1. CaGeVO5 (No. 15): r2SCAN+U (remark: elastically unstable) density 4.28 g/cm³
2. vanadium aluminium carbide (No. 166): r2SCAN density 4.84 g/cm³; vs observed: V2AlC (211 MAX phase, P63/mmc): density 4.8 g/cm³
3. CoNi3CaO8 (No. 166): r2SCAN+U density 4.49 g/cm³
4. Al4Pt3Ca2Ge (No. 115): r2SCAN density 7.43 g/cm³